Simulation summary

At the r²SCAN with spin–orbit coupling level, TaClF8 (Pcca) shows a valence-band spin splitting of 0.00 meV, a spin-splitting parameter α of the valence band of 0.00 eV Å, a conduction-electron spin splitting of 0.00 meV and a linear spin-splitting coefficient of the conduction band of 0.00 eV Å. At the r²SCAN level, Sn(SeO3)2 (Pa-3) shows a principal component of the electric field gradient at the tin site of 1.02 ×10²¹ V/m², an asymmetry parameter of the electric field gradient at Sn of 0.00, a principal component of the electric field gradient at the selenium site of -33.7 ×10²¹ V/m², an asymmetry parameter of the electric field gradient at Se of 0.00, a principal component of the electric field gradient at the oxygen site of 14.4 ×10²¹ V/m² and an asymmetry parameter of the electric field gradient at O of 0.39. According to r²SCAN, CrCo2Os (Cmcm) has a computed band-gap energy (incl. SOC) of 0.00 eV. At the r²SCAN level, La2ZrTiIr2 (Ibam) shows an interband ε2 at 3 eV of 16 and an interband ε2 at 5 eV of 11. According to r²SCAN+U+rVV10 shifted to the HSE06 gap, TlFe2Cl8 (C2/m) has a computed absorption threshold measured from the band-gap energy of 0.05 eV, a direct absorption onset at α = 10 μm⁻¹ of 2.07 eV and a η_max of an ideal 0.5 μm thick solar cell (direct transitions only) of 21.1 %. At the r²SCAN level, YNiAs (P63/mmc) shows a V/N of 18.1 A^3/atom. According to r²SCAN, Y2Zn3Ga2 (C2/m) has an unscreened Drude plasma frequency ħω_p of 4.51 eV, a minimum unscreened plasma energy over polarizations of 3.97 eV, a lowest plasmon energy of 13.69 eV, a −ε1/ε2 at 633 nm of 0.04, a solar absorptivity of the opaque material of 43 % and a luminous transmittance of a 10 nm thick film of 25 %. At the r²SCAN+rVV10 level, Cs2NaBi (Cmcm) shows an energy offset between the first and second valence bands of 0.00 eV. At the r²SCAN level, ScMgIn (P3m1) shows a g(EF) of 0.52 per eV per atom. At the r²SCAN+rVV10 level, Te6O11Cl2 (Cmcm) shows a number of electrons in occupied 5s states per Te atom of 1.5, a centroid of the occupied Te 5s PDOS (E_VBM = 0) of -8.25 eV, a number of electrons in occupied 5p states per Te atom of 1.8, a centroid of the occupied Te 5p PDOS (E_VBM = 0) of -4.51 eV, a number of electrons in occupied 3p states per Cl atom of 5.6 and a centroid of the occupied Cl 3p PDOS (E_VBM = 0) of -1.16 eV. At the r²SCAN level, V3Ni2Ir3 (Immm) shows a number of electrons in occupied 3d states per V atom of 3.9, a band center ε_3d − EF of occupied V states of -2.52 eV, a number of electrons in occupied 3d states per Ni atom of 8.8, a band center ε_3d − EF of occupied Ni states of -2.34 eV, a number of electrons in occupied 5d states per Ir atom of 7.9 and a band center ε_5d − EF of occupied Ir states of -3.77 eV. At the HSE level, inverse perovskite K3AuO shows a computed smallest direct gap of 1.52 eV, a computed band-gap energy (incl. SOC) of 1.38 eV and a computed smallest same-k valence-to-conduction gap with SOC of 1.45 eV. At the r²SCAN+rVV10 level, Y4AuTe2Se (P2/m) shows a density of states at the Fermi energy including spin-orbit interaction of 0.53 per eV per atom. At the r²SCAN level, Ag3Co(CN)6 (P-31m) shows a mh (∥ ab) of 1.9 m_e and a c-axis hole mass mh,c of 4.1 m_e. According to r²SCAN, Sc4GaSiC2 (P-6m2) (remark: metallic, and in good metals electrons carry most of the heat) has a bulk-to-shear modulus ratio of 1.49, a speed of longitudinal sound waves of 7.18 km s⁻¹, a transverse acoustic velocity of 4.27 km s⁻¹, an average sound velocity of 4.73 km s⁻¹, a Debye temperature (ΘD) of 550 K and a κ_min of 1.3 W/m-K. At the r²SCAN level, Ba5B4TeO14 (P4/mnc) shows a mean Bader atomic volume of barium of 23.5 Å^3, a mean Bader atomic volume of boron of 1.6 Å^3, a mean Bader atomic volume of tellurium of 8.6 Å^3 and a mean Bader atomic volume of oxygen of 15.1 Å^3.